compound; symmetry; theory; mass that the first step takes up from ice [%]
monoclinic Sr2La2O5; No. 12; DFT-r2SCAN; 6.8
monoclinic Ca2Zr3O8; No. 12; DFT-r2SCAN; 4.3
cubic Zr3NbO; No. 221; DFT-r2SCAN; 1.2
calcium-ferrite-type CaGa2O4; Pnma; DFT-r2SCAN; 4.4